First-principles data

At the LAK + Landauer transport level, the Σ3(77-2)/(1 1 10)[1-10] asymmetric tilt GB in bcc Mo (remark: the same calculation in r2SCAN missed its lab check; may not be converged) shows an areal resistance of 0.955 fΩ m², a mean electron reflectivity seen from the (77-2) grain of 51.3 %, a mean electron reflectivity seen from the (1 1 10) grain of 53.9 % and a Landauer G/A of 0.5512 ×10¹⁵ S/m².